First-principles data

- α-cristobalite SiO2(101) with 4.9 single silanols per nm², reaction O-Sn(OMe)3* + H2O → O-Sn(OH)(OMe)2* + MeOH (co-reactant's ligand exchange; following O-H* + Sn(OMe)4 → O-Sn(OMe)3* + MeOH; the grafted Sn is bonded to one O and one OH of the surface), 1.63 nm² cell: r²SCAN+rVV10 ZPVE correction to ΔE‡ referenced to the adsorbed reactants -0.08 eV, ΔZPE‡ relative to the separated reactants 0.02 eV, ΔZPE_ads (pre-reaction state) 0.10 eV, ΔE<sub>ZPE</sub> of reaction, separated products minus separated reactants 0.05 eV